With DFT-HSE06, we obtain for a-ZrO2/a-Al2O3 interface with a nearby oxygen vacancy (at a depth of 1.1 Å in amorphous Al2O3 from interface 2, with 2 Al and 1 Zr nearest neighbors) (remark: one site in one model; a metastable level; this method missed its lab check) an unrelaxed trap level (+1 → 0, initial-state geometry) above the valence band top of amorphous ZrO2 of 5.08 eV, a Franck-Condon relaxation energy in charge state 0 after the vertical transition from +1 of 1.39 eV, an unrelaxed trap level (0 → +1, initial-state geometry) above the valence band top of amorphous ZrO2 of 2.16 eV, a Franck-Condon relaxation energy in charge state +1 after the vertical transition from 0 of 1.53 eV and a mass-weighted displacement ΔQ between charge states +1 and 0 of 3.5 amu^½ Å.